r²SCAN+rVV10 gives a neutral Sb-site vacancy (VSb) (3-fold site) in a sheet of Sb₂S₃ (30-atom supercell) (remark: doubtful) a conduction band minimum below the vacuum level of 5.28 eV. HISS predicts that NaLiZnO₂(100) (space group C2/m) (10.5 Å thick layer) has a conduction band minimum below the vacuum level of 1.39 eV. PBEsol predicts that a (010) film of SiS2 (about 12 Å thick, with O for the outermost S) has a conduction band minimum below the vacuum level of 3.93 eV. MS-PBEl gives Al₂GeTe(110) (space group I4̄2d) (10.5 Å thick layer) a conduction band minimum below the vacuum level of 4.27 eV. HSE06 predicts that the (100) surface of YAgS2 (space group C2) (16.6 Å film) has a conduction band minimum below the vacuum level of 4.07 eV. BEEF-vdW predicts that the (100) surface of In4AlAs5 (space group I-4) (14.2 Å film) has a conduction band minimum below the vacuum level of 3.93 eV. PBEsol predicts that the (110) surface of TiSnS4 (space group Imma) (7.5 Å film) has a conduction band minimum below the vacuum level of 5.51 eV. optPBE-vdW predicts that alpha-TeVO₄(001) (6.0 Å thick layer) has a conduction band minimum below the vacuum level of 4.12 eV. HSE06 gives ordered AlAs₀.₄Sb₀.₆(112̄0) (space group R3m) (8.4 Å thick layer) a conduction band minimum below the vacuum level of 4.02 eV. r²SCAN+rVV10 predicts that Mn₂ZrWO₈(010) (space group Cmmm) (3.5 Å thick layer) (remark: not the ground state) has a conduction band minimum below the vacuum level of 6.01 eV. r2SCAN gives the (010) surface of MgCd2SSe2 (space group Imm2) (12.6 Å film) a conduction band minimum below the vacuum level of 4.17 eV. HSEsol predicts that YTaO₄(110) (space group I4₁md) (12.2 Å thick layer) has a conduction band minimum below the vacuum level of 3.09 eV.